DFT results

According to DFT-PBEsol, BaMg3La2 (P4/mmm) (-4.5% uniaxial strain along [110]) has a calculated VBM–CBM gap of 0.00 eV.
According to PET-OMat-S (machine-learned potential), Al3NiPt4 (I4/mmm) (remark: doubtful: the cell and its end members may not have kept one structure) has a mixing energy relative to NiPt and AlPt in the P4/mmm structure of -114.8 meV/atom.
At the HISS level, monoclinic Ta4CO (C2/m, #12) shows a calculated VBM–CBM gap of 0.00 eV.
According to DFT-PBEsol, InNbO4 (Pnc2) (-2.4% biaxial strain in the (001) plane) has a lowest Γ-point phonon frequency excluding acoustic modes (imaginary reported as negative) of 124.5 cm-1, a mean electronic dielectric constant ε_∞ of 5.264 and a directionally averaged long-wavelength refractive index of 2.294.
According to PET-MAD-S 1.6 (machine-learned potential), orthorhombic Al2S2Se (Immm, #71) has a lowest Γ-point phonon frequency excluding acoustic modes (imaginary reported as negative) of 70.94 cm-1.
At the PET-OMAD-S (machine-learned potential) level, In7P3As4 (R3m) shows an average volume per atom of 27.0 Å³ per atom.
At the PET-OMAD-S (machine-learned potential) level, monoclinic ordered Ge0.75Sn0.25O2 (P2/m, #10) shows a B_0 of 216 GPa.
According to r2SCANh, cubic Ga4N3P (P-43m, #215) has a calculated E_g^dir of 0.689 eV.
At the MS0 level, orthorhombic TiGeSi (Cmmm, #65) shows a D(E) averaged from about 0.2 eV below to about 0.2 eV above E_F of 0.746 states/eV per atom.
At the r2SCAN-L level, tetragonal Zr8Pt2AgAu (I4/mmm, #139) (-2.4% biaxial strain in the (100) plane, other dimensions held) shows a D(E) averaged from about 0.4 eV below to about 0.4 eV above E_F of 0.615 states/eV per atom.
According to DFT (r2SCAN), tetragonal Rh2Au3 (I4/mmm, #139) has a crystallographic density D_x of 16.47 g cm⁻³, a ⟨d_NN⟩ of 2.811 Å, an a of 2.815 Å, a unit-cell parameter c of 20.27 Å and an avg. NN distance at the Au site (12 neighbors) of 2.845 Å.
At the rev-vdW-DF2 level, rhombohedral ZnSb2Te (R3m, #160) shows an average volume per atom of 31.3 Å³ per atom.
At the optB88-vdW level, Pb3Sn2S3Se2 (R3m) (at 2 GPa) shows an average volume per atom of 27.1 Å³ per atom.
According to OFR2, hexagonal VFeBi (P63/mmc, #194) (remark: doubtful) has a ΔE_f of 0.49 eV per atom.
At the MS2 level, antiperovskite Mn3ZnN (Pm-3m) shows a net magnetic moment μ of 1.96 μB per atom.
According to N12, Zr3AlC (Pm-3m) has a ΔE_f of -0.59 eV per atom.